LiBi₃O₄F₂ (Cm) (spin-unpolarized) was studied in r²SCAN, where its calculated smallest direct gap equals 2.96 eV.